{"formula": "hexagonal La₂O₃", "case": "Hᵢ-Zr_La associate, charge 0, C1 but nearly Cs symmetry, local vibrational mode: the highest of 5", "xc": "HSE06 at r2SCAN's lattice", "remark": "the structure may be metastable in r2SCAN", "harmonic vibrational frequency (70-site supercell, single k-point) [cm⁻¹]": 1111}
{"formula": "cubic Y₂O₃", "case": "Zr_Y-Si_Y associate, charge 0, C1 symmetry, local vibrational mode: the 3rd highest of 3", "xc": "RPBE at r2SCAN's lattice", "remark": "its lab check passed, but had no case like this", "harmonic frequency ω [cm⁻¹]": 687}
{"formula": "OH-functionalized Si(111) surface with one group bonded to each top-layer Si", "case": "band of the umbrella of CH3 bonded to Si (3 modes per cell) at the reacting site after the step O-H* + SiMe3(NMe2) → O-SiMe3* + HNMe2, 1.2 nm² cell", "xc": "r2SCAN+rVV10", "remark": "an idealized termination; the product may have lower forms", "intensity-weighted band center in the harmonic approximation [cm⁻¹]": 1263, "harmonic freq. (deuterated, H → D) [cm⁻¹]": 1005}
{"formula": "(101) surface of α-cristobalite SiO₂ with 4.9 Q³ silanols/nm²", "case": "band of the O-H stretch of weakly hydrogen-bonded OH bonded to Si (the higher in wavenumber of 2 such; 2 modes per cell) at the reacting site before the step O-H* + SiMe3(NC4H8) → O-SiMe2(NC4H8)* + CH4, 1.6 nm² cell", "xc": "r2SCAN+rVV10", "remark": "such values missed their lab check in r2SCAN+rVV10", "intensity-weighted band center in the harmonic approximation [cm⁻¹]": 3773, "harmonic freq. (deuterated, H → D) [cm⁻¹]": 2748}
{"formula": "wurtzite GaN", "sg": "P6₃mc", "case": "Beᵢ-Be_Ga associate, charge +1, Cs symmetry, local vibrational mode: the 5th highest of 10, mostly of atoms other than the defect's Be and Be, in a phonon gap", "xc": "r²SCAN", "remark": "its lab check passed, but had no case like this", "harmonic frequency ω [cm⁻¹]": 507}
{"formula": "β-Si3N4(0001) with 6.0 NH2 and 6.0 NH per nm²", "case": "band of the scissor of NH2 bonded to Hf and Si (mixed with the scissor of NH2 bonded to Hf; 4 modes per cell) at the reacting site before the step N-HfCl2(NH2)* + NH3 → N-HfCl(NH2)2* + HCl (earlier: HfCl4 binds at N-H and loses Cl as HCl, then NH3 replaces the grafted group's Cl with NH2, releasing HCl), 1.5 nm² cell", "xc": "r2SCAN+rVV10", "remark": "such values missed their lab check in r2SCAN+rVV10", "intensity-weighted band center in the harmonic approximation [cm⁻¹]": 1556, "harmonic freq. (deuterated, H → D) [cm⁻¹]": 1151}
{"formula": "amorphous InGaZnO₄ surface with 6.9 OH groups per nm²", "case": "band of the bend of OH bonded to Ga (one mode per cell) at the reacting site before the step O-H* + O-SiMe2(NMe2)* → (O)2SiMe2* + HNMe2 (earlier: SiMe2(NMe2)2 binds at O-H and loses NMe2 as HNMe2), 1.2 nm² cell", "xc": "rev-vdW-DF2", "remark": "such values missed their lab check in r2SCAN+rVV10; one small patch, and a learned potential made the glass", "harmonic frequency ω [cm⁻¹]": 838}
{"formula": "amorphous HfO₂ surface with 6.7 OH groups per nm²", "case": "band of the O-H stretch of OH bonded to two Hf (the higher in wavenumber of 2 such; one mode per cell) at the reacting site after the step O-HfCl3* + H2O → O-HfCl2(OH)* + HCl (earlier: HfCl4 binds at O-H and loses Cl as HCl), 1.2 nm² cell", "xc": "PBEsol", "remark": "such values missed their lab check in r2SCAN+rVV10; one small patch, and a learned potential made the glass; the product may have lower forms", "harmonic frequency ω [cm⁻¹]": 3748}
{"formula": "bare Ir(111)", "case": "band of the antisymmetric Si-C stretch of CH3 bonded to Si (mixed with the rock of CH3 bonded to Si; 2 modes per cell) at the reacting site after the step SiHMe3 → SiMe3* + H*, 1.0 nm² cell", "xc": "rev-vdW-DF2", "remark": "such values missed their lab check in r2SCAN+rVV10; the product may have lower forms", "intensity-weighted band center in the harmonic approximation [cm⁻¹]": 655}
{"formula": "2×1-reconstructed (100) face of germanium with each row consisting of identically oriented OH–Ge–Ge–H dimers", "case": "band of the Hf-N stretch of N bonded to two C and Hf (mixed with the N-C stretch of CH2 bonded to C and N; the 2nd highest in wavenumber of 3 such; one mode per cell) at the reacting site after the step O-H* + Hf(NEtMe)4 → O-Hf(NEtMe)3* + HNEtMe, 1.3 nm² cell", "xc": "PBEsol", "remark": "the product may have lower forms", "harmonic frequency ω [cm⁻¹]": 502}
{"formula": "cubic GaSb", "case": "Si_Sb defect, charge -1, Td symmetry, local vibrational mode: the only one, 3-fold degenerate", "xc": "RPBE at r2SCAN's lattice", "harmonic vibrational frequency (64-site supercell, single k-point) [cm⁻¹]": 360}
{"formula": "rutile SnO₂", "case": "N_O-In_Sn associate, charge +3, C1 symmetry, local vibrational mode: the 2nd highest of 2 found about its light atoms, an asymmetric O-N-O stretch", "xc": "PBEsol at r2SCAN's lattice", "remark": "its lab check passed, but had no case like this", "harmonic frequency ω [cm⁻¹]": 882}